Crystal  Space group  System  Theory  Remark  Result
NdAlSi2  #164  -  DFT-PBEsol  -  near-Fermi-level density of states (DOS, window half-width ≈ 0.4 eV) 1.654 states/eV per atom; near-EF spin polarization 81.56 %; largest on-site spin moment 3.199 Bohr magnetons
ZrTiZn4Al10  #2  -  DFT-PBEsol  -  near-Fermi-level density of states (DOS, window half-width ≈ 0.4 eV) 0.348 states/eV per atom; TiZn2Al5–ZrZn2Al5 mixing energy (C2/m endmembers as reference) 5.951 meV/atom
zirconium diboride (ZrB2)  #164  Pd substitutional on Zr, substitution level 1/18  DFT (LDA)  -  near-Fermi-level density of states (DOS, window half-width ≈ 0.4 eV) 0.169 states/eV per atom
Ni2Cu3AlIn4  #8  -  HISS  -  near-Fermi-level density of states (DOS, window half-width ≈ 0.4 eV) 0.232 states/eV per atom
rhombohedral nickel carbide  -  O substitutional on C, substitution level 1/8  DFT (LDA)  -  near-Fermi-level density of states (DOS, window half-width ≈ 0.4 eV) 0.678 states/eV per atom
Heusler TmPd2In  -  -  HISS  -  near-Fermi-level density of states (DOS, window half-width ≈ 0.4 eV) 1.338 states/eV per atom; near-EF spin polarization -71.19 %; largest on-site spin moment 1.717 Bohr magnetons
V5W3Pd4  #107  -  DFT-r2SCAN  -  near-Fermi-level density of states (DOS, window half-width ≈ 0.4 eV) 0.764 states/eV per atom; highest Γ-point phonon frequency of the simulation cell 324.2 cm^-1; V2Pd–W2Pd mixing energy (P4/nmm endmembers as reference) 35.71 meV/atom
Sr2Ir3Rh  #166  -  DFT-HSE06  -  near-Fermi-level density of states (DOS, window half-width ≈ 0.4 eV) 0.592 states/eV per atom
VPd9Zn2  P4/mmm  -  DFT-HSE06  -  near-Fermi-level density of states (DOS, window half-width ≈ 0.4 eV) 0.596 states/eV per atom
TaPd2  #71  Al substitutional on Pd, substitution level 1/18  r²SCAN-L  -  near-Fermi-level density of states (DOS, window half-width ≈ 0.4 eV) 0.558 states/eV per atom
HfTi5N5  #12  -  DFT-r2SCAN  -  near-Fermi-level density of states (DOS, window half-width ≈ 0.4 eV) 0.459 states/eV per atom
Mg3Y4Sn  R-3m  -  OFR2  -  near-Fermi-level density of states (DOS, window half-width ≈ 0.4 eV) 0.776 states/eV per atom
VMo6  #166  neutral Mo vacancy (next to 5 Mo and 3 V), 28-atom supercell  HSE12s  -  near-Fermi-level density of states (DOS, window half-width ≈ 0.4 eV) 0.501 states/eV per atom
TaPt2S2Se4  #156  neutral Se vacancy (site 1 of 4), 36-atom supercell  DFT (LDA)  -  near-Fermi-level density of states (DOS, window half-width ≈ 0.4 eV) 0.350 states/eV per atom
Ca4Sn2N  I41/amd  C substituting for N, 1 in 4  DFT (LDA)  -  near-Fermi-level density of states (DOS, window half-width ≈ 0.4 eV) 0.458 states/eV per atom
ordered PtSe1.4Te0.6  #1  -  HSE06+D3(BJ)  -  near-Fermi-level density of states (DOS, window half-width ≈ 0.4 eV) 0.211 states/eV per atom
ordered Ta2.5Nb2.5W  #12  -  DFT-r2SCAN  -  near-Fermi-level density of states (DOS, window half-width ≈ 0.4 eV) 1.104 states/eV per atom
CaAu4Al8Si  P4mm  neutral Au-on-Al antisite (site 1 of 4), 28-atom cell  r²SCAN+rVV10  -  near-Fermi-level density of states (DOS, window half-width ≈ 0.4 eV) 0.269 states/eV per atom
Ni3Al8  C2/m  Cu substituting for Ni (next to 12 Al), 1 in 9  DFT (LDA)  -  near-Fermi-level density of states (DOS, window half-width ≈ 0.4 eV) 0.459 states/eV per atom
HfTa2N  #129  Sn substitutional on Hf, substitution level 1/8  DFT-HSE06  -  near-Fermi-level density of states (DOS, window half-width ≈ 0.4 eV) 0.503 states/eV per atom
BaPtZn  P63/mmc  neutral Zn-on-Pt antisite, 36-atom cell  BEEF-vdW  -  near-Fermi-level density of states (DOS, window half-width ≈ 0.4 eV) 0.476 states/eV per atom
Mo4Pt3Ag  #35  neutral Ag vacancy, 32-atom supercell  DFT-r2SCAN  -  near-Fermi-level density of states (DOS, window half-width ≈ 0.4 eV) 0.657 states/eV per atom
Pt5NiP  #123  Zn substitutional on Ni, substitution level 1/4  DFT-r2SCAN  -  near-Fermi-level density of states (DOS, window half-width ≈ 0.4 eV) 0.674 states/eV per atom; near-EF spin polarization -32.25 %; largest on-site spin moment 1.252 Bohr magnetons
VNi2Si3  #160  neutral Ni vacancy (next to 5 Si and 3 V), 24-atom supercell  DFT-HSE06  -  near-Fermi-level density of states (DOS, window half-width ≈ 0.4 eV) 0.289 states/eV per atom
Y3PS2  #164  -  MS-B86bl  -  near-Fermi-level density of states (DOS, window half-width ≈ 0.4 eV) 0.351 states/eV per atom
palladium silicide (Pd2Si)  #157  Cd substitutional on Pd (11-fold site), substitution level 1/18  DFT (LDA)  -  near-Fermi-level density of states (DOS, window half-width ≈ 0.4 eV) 0.168 states/eV per atom
Ag2TcI6  R-3  -  DFT-r2SCAN  -  near-Fermi-level density of states (DOS, window half-width ≈ 0.4 eV) 0.836 states/eV per atom
Sr2Ir2InSi  P4mm  Hf substituting for Sr (9-fold site), 1 in 8  DFT-PBEsol  -  near-Fermi-level density of states (DOS, window half-width ≈ 0.4 eV) 0.526 states/eV per atom
NbW3S3Se5  Pm  As substituting for S (site 2 of 3), 1 in 6  r²SCAN+rVV10  -  near-Fermi-level density of states (DOS, window half-width ≈ 0.4 eV) 0.372 states/eV per atom
Zr2TiMo3N6  P312  neutral Mo vacancy (site 1 of 3), 36-atom cell  r²SCAN+D3(BJ)  -  near-Fermi-level density of states (DOS, window half-width ≈ 0.4 eV) 0.308 states/eV per atom
HfFe6Ge4Si2  #191  Zn substitutional on Fe, substitution level 1/18  optB86b-vdW  doubtful  near-Fermi-level density of states (DOS, window half-width ≈ 0.4 eV) 0.817 states/eV per atom; near-EF spin polarization -8.73 %; M_tot per cell 3.1 Bohr magnetons; largest on-site spin moment 1.674 Bohr magnetons
Bi2Te3-type indium(III) telluride  -  -  DFT-PBEsol  -  near-Fermi-level density of states (DOS, window half-width ≈ 0.4 eV) 0.370 states/eV per atom